{"compound": "amorphous InGaZnO₄", "system": "O atom (bonded to 2 In, 1 Ga and 1 Zn; 2.49 Å from the defect) at an O vacancy holding two H (charge +2; as one H on metal and a hydroxyl; the missing O was bonded to 2 In, 1 Ga and 1 Zn; nearest metals Ga at 2.0 Å, In at 2.2 Å, Zn at 2.5 Å, In at 2.5 Å and Zn at 3.2 Å)", "method": "r2SCAN", "remark": "such values missed their lab check; a learned potential made the glass", "electric quadrupole coupling constant C_Q of the O-17 nucleus [MHz]": -0.92, "EFG asymmetry parameter η": 0.75}